With PBEsol, we obtain for trigonal Sc₂Ti₃N₄ (space group P-3m1) a lowest optical phonon at the zone centre (negative if imaginary) of 70.57 cm⁻¹.
Calculations on Ga3AlBP5 (space group R3m) with PET-MAD-S 1.6+D3(BJ) (machine-learned potential) yield a lowest optical phonon at the zone centre (negative if imaginary) of 64.46 cm⁻¹.
Calculations on monoclinic Ag₂PbTiS₂Se₂ (space group C2) with PET-MAD-S 1.6 (machine-learned potential) yield a lowest optical phonon at the zone centre (negative if imaginary) of 29.27 cm⁻¹.
Calculations on LaNi2Ge (space group R-3m) with rev-vdW-DF2 yield a computed band gap of 0.00 eV.